First-principles data

Q: What does HSE06-D3(BJ)//r2SCAN+rVV10 give for the etch step (*Si)SiF3 + HCl(g) → *SiH + SiClF3(g) (HCl breaking the last Si-Si back bond; once the site has reacted with 2 HF) on Si(100)-(2×1), with one H on each dimer atom (1.18 nm² cell) (remark: r2SCAN+rVV10 missed its lab check on barriers; a lower path may exist; other bonds change too)?
A: The activation energy from the adsorbed state is 1.91 eV, the TS energy relative to separated reactants is 1.70 eV and the barrier for the reverse step, starting from the adsorbed products is 2.00 eV.

Q: What does HSE06-D3(BJ)//r2SCAN+rVV10 with a CCSD(T) cluster correction give for the etch step (*O)2Si(CH3)2 + HF(g) + HF(g) → (*O)2SiF(CH3) + CH4(g) + HF(g) (HF replacing CH3, with a second HF as the proton's relay) on a-SiO2 with 4.1 Si-CH3 groups/nm² (Si site with initial bond lengths Si-O 1.64, 1.65 Å and Si-C 1.84, 1.85 Å, breaking the 1.85 Å bond, 1.45 nm² cell) (remark: r2SCAN+rVV10 missed its lab check on barriers; may include the release of crowding strain; one patch of a glass that a learned potential made; one site of one small amorphous model)?
A: The activation energy from the adsorbed state is 2.38 eV, the barrier height relative to the separated reactants is 1.63 eV and the ΔE‡_rev (adsorbed products → TS) is 3.74 eV.